MnGeCl₄ in C2/m, #12, nanosheet, 1L / DFT (LDA) / net magnetic moment 0.83 μB/atom
Th₂N₂Se in P3̄m1, #164 / DFT-PBEsol / calculated widest gap near the Fermi level 1.223 eV / calculated gap between filled and empty levels 1.223 eV
Pt₅NiGeSi₂ in Cm, #8, neutral Pt vacancy defect (VPt) (11-fold site), 27-atom supercell, referenced to the pure elements / MS-PBEl (remark: doubtful: it includes the strain energy of another functional's geometry) / formation energy 0.70 eV
Ta₈Nb₂C₅ in P1̄, #2, Hf-on-Ta substitution (HfTa) (site 1 of 4), 1 out of 16 / r2SCAN+rVV10 (remark: doubtful: it includes the strain energy of another functional's geometry) / substitution energy -0.11 eV